r²SCAN+rVV10 run on bare (10-10) face of AlN, F atom (bonded to Al of the surface) of reacted HF (split into F (on Al) and H (on N)), coverage 1.08 per nm² (remark: other products may be lower) finished: F–Al bond length to the surface = 1.67 Å, z − z(top heavy atom of the adsorbate-free surface) = 1.7 Å
r²SCAN+rVV10 run on bare (110) face of RuAl, F atom (bonded to Al and Ru of the surface) of reacted ClF3 (split into Cl (on Al and Ru), F (on Al and Ru) and 2 × F (on Al)), coverage 1.00 per nm² (remark: other products may be lower) finished: F–Al bond length to the surface = 1.76 Å, F–Ru bond length to the surface = 2.43 Å, z − z(top heavy atom of the adsorbate-free surface) = 1.5 Å